rev-vdW-DF2 run on cyclo[CH2CH2CH2CH2CH]_ads → cyclo[CH2CH2CH2CHCH]_ads + H_ads at the iridium (100) surface (remark: not checked against measurements) finished: ΔE_rxn (species adsorbed separately) = -0.69 eV
RPBE//rev-vdW-DF2 run on surface reaction CHCCC_ads → CCCC_ads + H_ads on RuAl(110), Al/Ru termination (remark: not checked against measurements) finished: ΔE_rxn (species adsorbed separately) = -0.01 eV
r2SCAN+rVV10//rev-vdW-DF2 run on bond scission of adsorbed BHF that gives BH* and F* on platinum (111) (remark: not checked against measurements) finished: ΔE_rxn (species adsorbed separately) = 0.90 eV
r2SCAN+rVV10//rev-vdW-DF2 run on elementary step NH3* → NH2* + H* on EtCp-covered Rh(211) (1.7 EtCp nm⁻²), cell cross-section 1.78 nm^2 (remark: not checked against measurements; the slab's lower magnetic state isn't used) finished: ΔE_rxn (species adsorbed separately) = -0.51 eV
optB88-vdW//rev-vdW-DF2 run on the reaction AlClI3* → AlI3* + Cl* on Al-terminated D023-ZrAl3(110) (remark: this method puts whole depositions too far uphill) finished: ΔE_rxn (species adsorbed separately) = -0.96 eV
r2SCAN+rVV10//rev-vdW-DF2 run on CCHCHCHC(ads) → CHCHCHC(ads) + C(ads) on tetragonal MoSi2(110) with mixed Mo–Si termination (remark: not checked against measurements) finished: ΔE_rxn (species adsorbed separately) = -0.10 eV
RPBE//rev-vdW-DF2 run on reaction Al(CH3CH(CH2)CH3)Cl* → AlCl* + CH3CH(CH2)CH3* on Al/Cu-terminated θ-CuAl2(101) (remark: this method puts whole depositions too far uphill) finished: ΔE_rxn (species adsorbed separately) = -0.07 eV
r2SCAN+rVV10//rev-vdW-DF2 run on dissociation of Ni(CH3CH(CH3)NCHCHNC(CH3)CH3)* into Ni* and CH3CH(CH3)NCHCHNC(CH3)CH3* on Al-terminated Ni2Al3(10-11) (remark: this method puts whole depositions too far uphill) finished: ΔE_rxn (species adsorbed separately) = -0.21 eV